First-principles data

Compound & Case & Functional & Remark & Activation energy for long-range migration out of the deepest trap site, charge +1 [eV] \\
\hline
interstitial H in amorphous InGaZnO4 (cooled at 270 K/ps) & mean over samples & r2SCAN & a learned potential made the glass; the activation energy is too high, to judge by measurements & 1.36 \\